Computed values

rev-vdW-DF2//r2SCAN+rVV10 run on bare Ru(0001), reaction [C5H7O2]* + Ru(chd)(CO)3 → [C5H7O2]Ru(chd)(CO)2* + CO (Ru(chd)(CO)3 = tricarbonyl(1,3-cyclohexadiene)ruthenium) at a full inhibitor layer of acetylacetone (enol) (bound by Hacac → C5H7O2* + ½ H2; 2.5 per nm²), 1.57 nm² cell (remark: not checked against measurements) finished: reaction energy from the separated reactants to the adsorbed products = 0.75 eV, reaction energy from the separated reactants to the separated products = 0.94 eV